PBEsol+DMFT gives TiFeBiSrO$_6$ in #146 (remark: not the ground state) a largest screened d-shell local moment in the paramagnetic phase of 4.675 μB and a largest equal-time local magnetic moment of any d shell of 4.707 μB.

PBEsol+DMFT gives the neutral Na vacancy (site 4 of 5) in Cu$_5$Na$_8$O$_{10}$ in #8 (46 atoms per supercell) a largest screened d-shell local moment in the paramagnetic phase of 0.655 μB and a largest equal-time local magnetic moment of any d shell of 0.895 μB.

PBEsol+DMFT predicts that Ni$_3$Fe$_3$Co$_2$ in #99 has a largest screened d-shell local moment in the paramagnetic phase of 2.184 μB and a largest equal-time local magnetic moment of any d shell of 2.566 μB.

PBEsol+DMFT predicts that the TlVF$_2$(11-20) surface in #166 (d$_{slab}$ = 4.9 Å) has a largest screened d-shell local moment in the paramagnetic phase of 2.964 μB and a largest equal-time local magnetic moment of any d shell of 3.000 μB.

PBEsol+DMFT predicts that V substituting for Nb in NbCo4Al in F-43m (1 in 4) has a largest screened d-shell local moment in the paramagnetic phase of 0.280 μB and a largest equal-time local magnetic moment of any d shell of 1.956 μB.

PBEsol+DMFT predicts that Ni replacing Fe (12-fold site) in GaFe$_5$P in #123 (1 out of 20) has a largest screened d-shell local moment in the paramagnetic phase of 2.167 μB and a largest equal-time local magnetic moment of any d shell of 2.508 μB.

PBEsol+DMFT predicts that mu-Ni$_6$Ta$_7$ has a largest screened d-shell local moment in the paramagnetic phase of 0.081 μB, a largest equal-time local magnetic moment of any d shell of 1.068 μB and a mass enhancement factor of 1.148.

PBEsol+DMFT gives CaNiAgGe in P4/nmm a largest screened d-shell local moment in the paramagnetic phase of 0.075 μB and a largest equal-time local magnetic moment of any d shell of 0.971 μB.

PBEsol+DMFT predicts that Cu$_2$CdO$_3$ in #59 has a largest screened d-shell local moment in the paramagnetic phase of 0.831 μB and a largest equal-time local magnetic moment of any d shell of 0.934 μB.

PBEsol+DMFT gives Sn replacing Fe in Fe$_2$MnSi in #225 (1 out of 16) a largest screened d-shell local moment in the paramagnetic phase of 2.778 μB and a largest equal-time local magnetic moment of any d shell of 3.097 μB.

PBEsol+DMFT predicts that GaMnCu$_2$Se$_4$ in #121 has a largest screened d-shell local moment in the paramagnetic phase of 4.231 μB and a largest equal-time local magnetic moment of any d shell of 4.307 μB.

PBEsol+DMFT predicts that Sb replacing vanadium in VMgO$_3$ in #63 (1 out of 6) has a largest screened d-shell local moment in the paramagnetic phase of 1.017 μB and a largest equal-time local magnetic moment of any d shell of 1.590 μB.

PBEsol+DMFT gives a neutral Mo vacancy (site 2 of 4) in Mo2STe3 in Pmm2 (24-atom cell) a largest screened d-shell local moment in the paramagnetic phase of 0.161 μB and a largest equal-time local magnetic moment of any d shell of 1.801 μB.

PBEsol+DMFT gives the (100) surface of Ti2Au3 in P4/nmm (6.7 Å film) a largest screened d-shell local moment in the paramagnetic phase of 1.202 μB, a largest equal-time local magnetic moment of any d shell of 1.953 μB and a mass enhancement factor of 1.794.

PBEsol+DMFT predicts that neutral Ru on the Co site in GaCoRuTa in #216 (32 atoms per supercell) has a largest screened d-shell local moment in the paramagnetic phase of 0.708 μB and a largest equal-time local magnetic moment of any d shell of 1.511 μB.

PBEsol+DMFT gives Al$_4$Cu$_2$CoPt in #139 a largest screened d-shell local moment in the paramagnetic phase of 0.322 μB, a largest equal-time local magnetic moment of any d shell of 1.360 μB and a mass enhancement factor of 1.313.

PBEsol+DMFT gives the neutral Al vacancy (next to 4 Al and 4 Ti) in Al$_2$RuTi in #216 (32 atoms per supercell) a largest screened d-shell local moment in the paramagnetic phase of 0.131 μB and a largest equal-time local magnetic moment of any d shell of 1.612 μB.

PBEsol+DMFT gives the GaNiPdBa(11-20) surface in #160 (d$_{slab}$ = 4.3 Å) a largest screened d-shell local moment in the paramagnetic phase of 0.269 μB, a largest equal-time local magnetic moment of any d shell of 0.965 μB and a mass enhancement factor of 1.437.

PBEsol+DMFT predicts that a neutral Al-on-Fe antisite (14-fold site) in Fe4CoAl in P4/mmm (24-atom cell) has a largest screened d-shell local moment in the paramagnetic phase of 2.302 μB and a largest equal-time local magnetic moment of any d shell of 2.618 μB.

PBEsol+DMFT gives the CuNi$_5$(101) surface in #123 (d$_{slab}$ = 4.8 Å) a largest screened d-shell local moment in the paramagnetic phase of 0.727 μB, a largest equal-time local magnetic moment of any d shell of 1.037 μB and a mass enhancement factor of 4.215.

PBEsol+DMFT gives a neutral Fe vacancy in BaFeCoP2 in I-4m2 (25-atom cell) a largest screened d-shell local moment in the paramagnetic phase of 0.187 μB and a largest equal-time local magnetic moment of any d shell of 1.721 μB.

PBEsol+DMFT gives the (100) surface of Ru2Ir3Co2 in C2/m (8.7 Å film) a largest screened d-shell local moment in the paramagnetic phase of 1.241 μB, a largest equal-time local magnetic moment of any d shell of 1.792 μB and a mass enhancement factor of 1.987.

PBEsol+DMFT gives Ni replacing Ru in Pd$_7$Ru in #225 (1 out of 4) a largest screened d-shell local moment in the paramagnetic phase of 0.795 μB and a largest equal-time local magnetic moment of any d shell of 1.783 μB.

PBEsol+DMFT gives VTiO$_4$ in #26 a largest screened d-shell local moment in the paramagnetic phase of 0.944 μB and a largest equal-time local magnetic moment of any d shell of 1.581 μB.